## HfTi (Pm-3m, #221)
PBEsol results
calculated band gap: 0.00 eV